According to PBEsol on HSE06 geometries, Ge_Si–Ge_Si in beta-silicon nitride (P6_3/m) (charge -1, spin 1/2, about C1 symmetry, nucleus: Ge with 4 N at 1.81 to 1.83 Å, part of the defect, 3.2 Å from the atom with the most spin) (remark: this charge is never the stable one) has a quadrupole coupling eQVzz/h of ⁷³Ge of 17.9 MHz and a net spin on the atom (in its Voronoi cell) of 0.004 electrons.
At the r²SCAN on HSE06 geometries level, Ge_Y–Si_Y in bixbyite yttrium oxide (charge +1, spin 1/2, on the Y site with 6 O at a mean 2.28 Å and the Y site with 6 O at a mean 2.28 Å, about C1 symmetry, nucleus: Ge with 3 O at 1.82 to 1.89 Å, part of the defect and with the most spin) (remark: this charge is never the stable one; the sign means little, as η is near 1) shows a quadrupole coupling eQVzz/h of ⁷³Ge of 20.8 MHz.
According to HSE06, Ge_La–Ge_La in hexagonal lanthanum oxide (charge -1, spin 1/2, about C1 symmetry, nucleus: Ge with 3 O at 1.93 to 1.97 Å, part of the defect, 4.18 Å from the atom with the most spin) (remark: this charge is never the stable one) has a quadrupole coupling eQVzz/h of ⁷³Ge of 67.0 MHz, a field-gradient asymmetry η of 0.58 and a net spin on the atom (in its Voronoi cell) of 0.000 electrons.
At the PBEsol on HSE06 geometries level, vanadium (V, which isn't a vacancy) on Ge's site in rutile GeO2 (P42/mnm) (charge -1, spin 1, about D2h symmetry, nucleus: Ge with 6 O at 1.84 to 1.93 Å, 2.87 Å from the atom with the most spin, mean of 2 alike) shows a quadrupole coupling eQVzz/h of ⁷³Ge of -22.1 MHz and a net spin on the atom (in its Voronoi cell) of 0.012 electrons.
At the r²SCAN on HSE06 geometries level, Ge_Al–N_O in sapphire (alumina) (charge +1, spin 1/2, about C1 symmetry, nucleus: Ge with 1 N at 1.85 Å and 5 O at 1.85 to 1.99 Å, part of the defect, 1.85 Å from the atom with the most spin) shows a quadrupole coupling eQVzz/h of ⁷³Ge of 34.3 MHz and a net spin on the atom (in its Voronoi cell) of -0.004 electrons.
According to r²SCAN on HSE06 geometries, Ge_Al–Li_Al in wurtzite aluminum nitride (charge +1, spin 1, about C1 symmetry, nucleus: Ge with 4 N at 1.82 to 1.89 Å, part of the defect, 5.01 Å from the atom with the most spin) (remark: the ground state is unsure) has a quadrupole coupling eQVzz/h of ⁷³Ge of 22.5 MHz and a net spin on the atom (in its Voronoi cell) of 0.000 electrons.
According to PBEsol on HSE06 geometries, Ge on Ga's site next to Mn on Ga's site in wurtzite GaN (P63mc) (charge +1, spin 2, about C1 symmetry, nucleus: Ge with 4 N at 1.85 to 1.89 Å, part of the defect, 3.24 Å from the atom with the most spin) has a quadrupole coupling eQVzz/h of ⁷³Ge of 8.87 MHz and a net spin on the atom (in its Voronoi cell) of 0.014 electrons.